formula, space group, system, method, remark, result
HgInSbSe, R3m, in the unit cell of HgInAsSe, LDA, -, DOS near EF (about ±0.2 eV) 0.041 states/eV per atom
NbCo2Cu, Fm-3m, "+1.5% biaxial strain in the (001) plane, other dimensions held", SCAN, -, DOS near EF (about ±0.2 eV) 0.342 states/eV per atom; average Fermi velocity 3.164 10⁵ m/s; E_strained − E_unstrained 7.829 meV per atom; average of the two in-plane principal stresses (tension taken as positive) 7.139 GPa
HfMoN₂, Pmma, -, r2SCAN, -, DOS near EF (about ±0.2 eV) 0.239 states/eV per atom
LuMn₂Sb₂, P3̄m1, -, PBEsol, doubtful, DOS near EF (about ±0.2 eV) 0.686 states/eV per atom
TaPd₂, Immm, -, r2SCAN+SOC, -, DOS near EF (about ±0.2 eV) 0.558 states/eV per atom; average Fermi velocity 5.245 10⁵ m/s
Ni₂In₃, P3̄m1, (112̄0) in-plane biaxial strain of +1%, r2SCAN, -, DOS near EF (about ±0.2 eV) 0.312 states/eV per atom; E_strained − E_unstrained 1.993 meV per atom; average of the two in-plane principal stresses (tension taken as positive) 1.851 GPa
Ba₂CuNiGe₆, Amm2, at a pressure of 8 GPa, HISS+SOC, -, DOS near EF (about ±0.2 eV) 0.240 states/eV per atom
Pd2AuAl, P4/mmm, -, PBEsol, -, DOS near EF (about ±0.2 eV) 0.315 states/eV per atom; average Fermi velocity 8.311 10⁵ m/s; G_VRH 53.31 GPa; Hill Young's modulus EH 145.5 GPa; c11 236.5 GPa; c12 136.6 GPa
TiIn, P21/m, -, r2SCAN, -, DOS near EF (about ±0.2 eV) 0.981 states/eV per atom; Drude plasma energy ħω_p averaged over directions 3.538 eV; ρ0λ averaged over transport directions 13.13 10⁻¹⁶ Ω m²
HfMoB₂, Amm2, -, HSE03, -, DOS near EF (about ±0.2 eV) 0.104 states/eV per atom
La₂CoCuC, P4/mmm, -, vdW-DF, -, DOS near EF (about ±0.2 eV) 0.561 states/eV per atom
TaVAl, Imma, -, optPBE-vdW, -, DOS near EF (about ±0.2 eV) 0.833 states/eV per atom
ScZrRhCu, F-43m, at 6 GPa, LDA, -, DOS near EF (about ±0.2 eV) 0.713 states/eV per atom; average Fermi velocity 4.075 10⁵ m/s
YScAg₂, P4/mmm, -, HSE06, -, DOS near EF (about ±0.2 eV) 0.577 states/eV per atom; average Fermi velocity 5.766 10⁵ m/s
InHAt₂, P6₃/mmc, -, rVV10, -, DOS near EF (about ±0.2 eV) 0.671 states/eV per atom
NbS, P6̄m2, (101̄0) in-plane biaxial strain of -1%, MS-B86bl, -, DOS near EF (about ±0.2 eV) 0.599 states/eV per atom; average Fermi velocity 5.898 10⁵ m/s; E_strained − E_unstrained 3.696 meV per atom; average of the two in-plane principal stresses (tension taken as positive) -3.621 GPa